First-principles data

| formula | space group | system | method | remark | result |
|---|---|---|---|---|---|
| D03 triiron aluminide | - | Li atom occupying an Al lattice site, 1 out of 8 | r2SCAN meta-GGA | - | density of states within about 0.4 eV of the Fermi energy 0.699 states/eV per atom; spin polarization near E_F -52.29 %; total magnetization of the cell 60.46 Bohr magnetons; maximum local spin moment 2.825 Bohr magnetons |
| Pt5ZnAs | P4/mmm, tetragonal | - | optB88-vdW | - | density of states within about 0.4 eV of the Fermi energy 0.473 states/eV per atom |
| ScSe5 | Cmcm, orthorhombic | Bi atom occupying a Se lattice site (3-fold site), 1 out of 30 | HSE12s | doubtful | density of states within about 0.4 eV of the Fermi energy 0.105 states/eV per atom |
| PdAu6Sn | P-6m2 | neutral Pd-on-Au antisite (site 2 of 2), 24-atom cell | AM05 | - | density of states within about 0.4 eV of the Fermi energy 0.349 states/eV per atom |